Relaxed structures from a DFT study of cyclo[CH(SiCl)CHCHCHCH] adsorbed on Si-terminated Mo5Si3(110)

They can include metastable forms and reference structures, such as a clean host or a free molecule. Learned potentials proposed many of the starting structures, and made any amorphous part.

A slab (C5ClH5Mo30Si25), relaxed in rev-vdW-DF2 with the first 21 atoms held:
66
Lattice="10.0396 0 0 -0.743 10.012 0 0 0 22.5" pbc="T T F"
Si 9.141 0.834 6
Si 7.344 2.503 6
Si 5.547 4.172 6
Si 3.75 5.84 6
Si 1.953 7.509 6
Si 0.156 9.178 6
Mo 6.842 0.161 7.01
Mo 1.4 1.508 7.01
Mo 3.248 3.498 7.01
Mo 7.846 4.845 7.01
Mo -0.346 6.835 7.01
Mo 4.251 8.183 7.01
Si 4.121 0.834 7.129
Si 0.527 4.172 7.129
Si 6.973 7.509 7.129
Mo 8.93 2.409 8.058
Mo 5.758 2.597 8.058
Mo 5.335 5.746 8.058
Mo 2.164 5.935 8.058
Mo 1.741 9.083 8.058
Mo 8.61 9.272 8.058
Mo 4.999 0.02 9.423
Si 0.773 0.839 9.368
Si 7.452 0.853 9.374
Mo 3.245 1.666 9.415
Mo 1.415 3.363 9.414
Si 3.899 4.207 9.369
Si 7.202 4.184 9.376
Mo -0.355 4.992 9.421
Si 0.28 7.497 9.388
Si 3.631 7.49 9.375
Mo 6.089 8.342 9.435
Mo 7.839 6.695 9.524
Mo 8.946 2.41 10.722
Mo 1.759 9.125 10.694
Mo 8.593 9.247 10.734
Mo 5.755 2.593 10.76
Mo 5.354 5.8 10.809
Mo 2.129 5.94 10.754
Mo 6.842 0.174 11.726
Mo 1.42 1.537 11.708
Mo 3.225 3.478 11.656
Mo 4.244 8.265 11.693
Si 4.123 0.864 11.842
Si 0.557 4.159 11.817
Mo 7.921 4.757 11.758
Mo -0.311 6.842 11.789
Si 6.908 7.591 11.946
Si 1.984 7.625 12.747
Si 0.189 9.231 12.729
Si 9.17 0.826 12.752
Si 7.395 2.472 12.79
Si 5.574 4.165 12.812
Si 3.674 5.87 12.782
Si 7.665 6.104 13.775
C 5.287 4.702 14.659
C 3.97 5.535 14.67
Cl 9.256 6.878 14.984
H 3.101 4.98 15.06
C 6.38 5.677 15.159
H 5.212 3.814 15.306
C 4.314 6.775 15.427
C 5.629 6.856 15.689
H 3.577 7.541 15.671
H 7.042 5.212 15.913
H 6.124 7.694 16.184

A slab (C5ClH5Mo30Si25), relaxed in rev-vdW-DF2 with the first 21 atoms held:
66
Lattice="10.0396 0 0 -0.743 10.012 0 0 0 22.5" pbc="T T F"
Si 9.141 0.834 6
Si 7.344 2.503 6
Si 5.547 4.172 6
Si 3.75 5.84 6
Si 1.953 7.509 6
Si 0.156 9.178 6
Mo 6.842 0.161 7.01
Mo 1.4 1.508 7.01
Mo 3.248 3.498 7.01
Mo 7.846 4.845 7.01
Mo -0.346 6.835 7.01
Mo 4.251 8.183 7.01
Si 4.121 0.834 7.129
Si 0.527 4.172 7.129
Si 6.973 7.509 7.129
Mo 8.93 2.409 8.058
Mo 5.758 2.597 8.058
Mo 5.335 5.746 8.058
Mo 2.164 5.935 8.058
Mo 1.741 9.083 8.058
Mo 8.61 9.272 8.058
Mo 5 0.016 9.409
Si 0.774 0.825 9.365
Si 7.457 0.845 9.381
Mo 3.238 1.662 9.413
Mo 1.412 3.348 9.41
Si 3.881 4.185 9.402
Si 7.208 4.165 9.389
Mo -0.358 4.988 9.411
Mo 7.851 6.685 9.434
Si 0.284 7.486 9.389
Si 3.623 7.495 9.373
Mo 6.092 8.325 9.436
Mo 8.935 2.421 10.737
Mo 1.732 9.101 10.739
Mo 8.595 9.219 10.727
Mo 5.744 2.583 10.78
Mo 5.393 5.762 10.81
Mo 2.162 5.94 10.768
Mo 6.848 0.168 11.734
Mo 1.369 1.492 11.697
Si 0.548 4.175 11.748
Mo 7.917 4.859 11.739
Mo 4.307 8.294 11.676
Si 4.119 0.842 11.767
Mo 3.172 3.437 11.793
Mo -0.319 6.773 11.811
Si 7.001 7.499 11.862
Si 3.786 6.008 12.716
Si 9.131 0.814 12.757
Si 7.389 2.526 12.787
Si 5.646 4.195 12.826
Si 0.123 9.201 12.783
Si 2.086 7.723 12.86
Si 0.839 6.066 14.017
H 4.023 1.99 14.238
C 3.703 3.03 14.163
C 2.368 3.431 14.193
H 1.548 2.717 14.307
C 4.648 4.158 14.494
C 3.69 5.386 14.509
C 2.238 4.846 14.702
H 3.972 6.163 15.232
H 5.226 4.003 15.419
H 1.977 4.788 15.779
Cl -0.102 6.675 15.808

A slab (C5ClH5Mo30Si25), relaxed in rev-vdW-DF2 with the first 21 atoms held:
66
Lattice="10.0396 0 0 -0.743 10.012 0 0 0 22.5" pbc="T T F"
Si 9.141 0.834 6
Si 7.344 2.503 6
Si 5.547 4.172 6
Si 3.75 5.84 6
Si 1.953 7.509 6
Si 0.156 9.178 6
Mo 6.842 0.161 7.01
Mo 1.4 1.508 7.01
Mo 3.248 3.498 7.01
Mo 7.846 4.845 7.01
Mo -0.346 6.835 7.01
Mo 4.251 8.183 7.01
Si 4.121 0.834 7.129
Si 0.527 4.172 7.129
Si 6.973 7.509 7.129
Mo 8.93 2.409 8.058
Mo 5.758 2.597 8.058
Mo 5.335 5.746 8.058
Mo 2.164 5.935 8.058
Mo 1.741 9.083 8.058
Mo 8.61 9.272 8.058
Mo 4.999 0.011 9.411
Si 0.787 0.819 9.388
Si 7.46 0.839 9.377
Mo 3.24 1.652 9.423
Mo 1.407 3.352 9.43
Si 3.871 4.188 9.374
Si 7.196 4.185 9.379
Mo -0.36 4.984 9.428
Mo 7.862 6.7 9.431
Si 0.311 7.503 9.381
Si 3.61 7.473 9.375
Mo 6.084 8.32 9.427
Mo 8.958 2.425 10.725
Mo 5.737 2.585 10.742
Mo 8.578 9.256 10.739
Mo 5.369 5.732 10.79
Mo 2.127 5.916 10.813
Mo 1.752 9.117 10.763
Mo 6.822 0.157 11.725
Mo 3.225 3.445 11.748
Mo 7.906 4.857 11.721
Mo -0.423 6.824 11.698
Mo 4.265 8.243 11.667
Si 4.13 0.826 11.81
Mo 1.386 1.521 11.759
Si 0.542 4.183 11.847
Si 6.94 7.519 11.849
Si 7.371 2.497 12.731
Si 9.13 0.834 12.771
Si 3.807 5.893 12.762
Si 1.917 7.531 12.825
Si 0.104 9.165 12.766
Si 5.614 4.137 12.862
Si 3.71 3.334 14.177
C 3.487 6.083 14.659
C 2.188 6.949 14.677
C 1.145 5.983 15.148
H 4.352 6.594 15.104
H 0.085 6.239 15.187
Cl 4.111 1.627 15.335
H 2.258 7.852 15.31
C 3.156 4.74 15.356
C 1.66 4.796 15.51
H 1.076 3.954 15.888
H 3.667 4.613 16.327

A slab (C5ClH5Mo30Si25), relaxed in rev-vdW-DF2 with the first 21 atoms held:
66
Lattice="10.0396 0 0 -0.743 10.012 0 0 0 22.5" pbc="T T F"
Si 9.141 0.834 6
Si 7.344 2.503 6
Si 5.547 4.172 6
Si 3.75 5.84 6
Si 1.953 7.509 6
Si 0.156 9.178 6
Mo 6.842 0.161 7.01
Mo 1.4 1.508 7.01
Mo 3.248 3.498 7.01
Mo 7.846 4.845 7.01
Mo -0.346 6.835 7.01
Mo 4.251 8.183 7.01
Si 4.121 0.834 7.129
Si 0.527 4.172 7.129
Si 6.973 7.509 7.129
Mo 8.93 2.409 8.058
Mo 5.758 2.597 8.058
Mo 5.335 5.746 8.058
Mo 2.164 5.935 8.058
Mo 1.741 9.083 8.058
Mo 8.61 9.272 8.058
Mo 5.001 0.015 9.43
Si 0.752 0.848 9.379
Si 7.466 0.851 9.374
Mo 3.234 1.647 9.428
Mo 1.417 3.363 9.43
Si 7.204 4.136 9.375
Si 3.907 4.165 9.381
Mo -0.361 4.983 9.428
Mo 7.85 6.685 9.41
Si 0.272 7.514 9.377
Si 3.64 7.493 9.389
Mo 6.093 8.328 9.423
Mo 2.133 5.918 10.738
Mo 1.772 9.099 10.725
Mo 8.591 9.26 10.742
Mo 8.963 2.395 10.79
Mo 5.722 2.577 10.815
Mo 5.346 5.779 10.764
Mo 6.819 0.105 11.747
Mo 1.462 1.52 11.721
Mo 3.172 3.487 11.697
Mo 7.859 4.905 11.667
Mo -0.366 6.831 11.724
Si 4.137 0.846 11.848
Si 0.495 4.182 11.848
Si 6.984 7.499 11.808
Mo 4.239 8.196 11.761
Si 0.185 9.172 12.732
Si 7.402 2.559 12.763
Si 5.512 4.194 12.825
Si 3.699 5.829 12.766
Si 1.942 7.508 12.771
Si 9.211 0.803 12.861
Si 7.311 -0.001 14.176
C 7.08 2.747 14.659
C 5.782 3.614 14.678
C 4.738 2.649 15.148
H 7.947 3.257 15.103
H 3.677 2.907 15.19
H 5.853 4.518 15.309
Cl 6.986 8.311 15.337
C 6.747 1.403 15.355
C 5.251 1.461 15.508
H 4.665 0.62 15.886
H 7.256 1.275 16.327
